ordered CaTe0.75Se0.25 (space group Pm-3m); DFT-r2SCAN (remark: doubtful: it includes the strain energy of another functional's geometry); alloy formation enthalpy from the Fm-3m parent compounds CaSe and CaTe 33.71 meV per atom